Simulation summary

CH3 adsorbed on hydroxylated α-quartz SiO2(0001) with 9.7 geminal OH groups per nm² (coverage 0.70 × 10¹⁴ cm⁻², molecular state) was studied in r2SCAN+rVV10, where its total Bader charge summed over the adsorbate atoms, net of nuclear charge equals 0.01 e, its adsorption-induced vacuum level shift equals -0.02 eV and its unsigned net spin moment of the adsorbate by Hirshfeld population analysis equals 0.94 μ_B.

SiF2 adsorbed on bare α-Al2O3(0001) (coverage 0.73 per nm², intact) was studied in r2SCAN+rVV10 (remark: partly dissociated, with a bond stretched by over 18%; at best metastable, as a reacted form is lower in r2SCAN+rVV10), where its total Bader charge summed over the adsorbate atoms, net of nuclear charge equals -0.02 e and its adsorption-induced vacuum level shift equals 0.24 eV.

CH2CCCHCHC adsorbed on Ni/Si-terminated NiSi(111) was studied in rev-vdW-DF2, where its q_Bader(ads) equals -3.40 e, its ΔΦ_ads at an area of 1.16 nm² per adsorbate equals -0.50 eV and its highest harmonic wavenumber of the adsorbate equals 3053 cm-1.

Within rev-vdW-DF2, SiF3 on Si-precovered Ir(211) (16.4 Si/nm²) (periodic surface cell of 1.09 square nanometres) (remark: the surface itself rearranges; the layer rearranges into a lower form than its reference; the layer is metastable) is found to have a q_Bader(ads) of -0.20 e, a work-function difference between the surface with and without the adsorbate of 0.24 eV and a highest harmonic wavenumber of the adsorbate of 907 cm-1.

hexafluorobutadiene adsorbed on Si(100)-(2×1), with one Cl on each dimer atom (coverage 0.85 × 10¹⁴ cm⁻², molecular state) was studied in r2SCAN+rVV10, where its total Bader charge summed over the adsorbate atoms, net of nuclear charge equals -0.01 e and its adsorption-induced vacuum level shift equals -0.03 eV.

H2 on I-precovered Ru(0001) (5.9 I/nm²) (periodic surface cell of 1.02 square nanometres) was studied in rev-vdW-DF2, where its q_Bader(ads) equals -0.03 e, its work-function difference between the surface with and without the adsorbate equals -0.05 eV and its highest harmonic wavenumber of the adsorbate equals 2571 cm-1.

CCHCHCCHCO on the (211) surface of rhodium was studied in rev-vdW-DF2, where its q_Bader(ads) equals -0.98 e, its ΔΦ_ads at an area of 1.07 nm² per adsorbate equals -0.39 eV and its highest harmonic wavenumber of the adsorbate equals 3013 cm-1.

Within rev-vdW-DF2, SiF(CH3)2 adsorbed on Pt(111) is found to have a q_Bader(ads) of 0.59 e, a ΔΦ_ads at an area of 1.29 nm² per adsorbate of -0.33 eV and a highest harmonic wavenumber of the adsorbate of 3007 cm-1.

O3(ads) on Si0.5Ge0.5(100)-(2×1)-H, with two H per dimer, one on each atom (coverage 0.82 × 10¹⁴ cm⁻², molecular state) was studied in r2SCAN+rVV10 (remark: one random arrangement of the alloy; at best metastable, as a reacted form is lower in r2SCAN+rVV10; a bond of the surface opens), where its total Bader charge summed over the adsorbate atoms, net of nuclear charge equals -1.69 e and its adsorption-induced vacuum level shift equals 0.37 eV.

Within rev-vdW-DF2, C2 adsorbed at the Ni-terminated (100) face of δ-Ni2Si, with axes b < a < c is found to have a q_Bader(ads) of -1.21 e, a ΔΦ_ads at an area of 1.05 nm² per adsorbate of 0.20 eV and a highest harmonic wavenumber of the adsorbate of 1368 cm-1.

SiH2I2 adsorbed on bare Cu(111) (coverage 1.14 per nm², intact) was studied in r2SCAN+rVV10 (remark: partly dissociated, with a bond stretched by over 18%; at best metastable, as a reacted form is lower in r2SCAN+rVV10), where its total Bader charge summed over the adsorbate atoms, net of nuclear charge equals -0.34 e and its ΔΦ_ads equals -0.43 eV.

SiMe3Cl adsorbed on fluorinated monoclinic HfO2(001), with 7.6 bridging F per nm² (coverage 0.95 × 10¹⁴ cm⁻², molecular state) was studied in r2SCAN+rVV10 (remark: one of several forms of this termination; the surface is metastable, as it has a lower form; at best metastable, as a reacted form is lower in r2SCAN+rVV10), where its total Bader charge summed over the adsorbate atoms, net of nuclear charge equals 0.08 e and its adsorption-induced vacuum level shift equals -1.07 eV.

Within rev-vdW-DF2, Ir(CH2CHCH2)2 adspecies on the Si-terminated (011) surface of IrSi (cell axes b < a < c) is found to have a q_Bader(ads) of -0.95 e, a ΔΦ_ads at an area of 1.57 nm² per adsorbate of -0.54 eV and a highest harmonic wavenumber of the adsorbate of 3123 cm-1.

Within r2SCAN+rVV10, H2O on the fully C–H terminated 4H-SiC(000-1) surface (coverage 1.02 × 10¹⁴ cm⁻², molecular state) is found to have a total Bader charge summed over the adsorbate atoms, net of nuclear charge of -0.02 e and an adsorption-induced vacuum level shift of 0.24 eV.

Within rev-vdW-DF2, CH3CH2CH2C adsorbed on Si-terminated TiSi(210) (axes b < c < a) is found to have a q_Bader(ads) of -1.35 e, a ΔΦ_ads at an area of 0.97 nm² per adsorbate of -0.38 eV and a highest harmonic wavenumber of the adsorbate of 3012 cm-1.

RuCp2 adsorbed on amorphous InGaZnO4 with 6.9 OH per nm² (coverage 0.86 × 10¹⁴ cm⁻², molecular state) was studied in r2SCAN+rVV10 (remark: one small patch, and a learned potential made the glass; the surface is metastable, as it has a lower form), where its total Bader charge summed over the adsorbate atoms, net of nuclear charge equals 0.04 e and its adsorption-induced vacuum level shift equals -0.33 eV.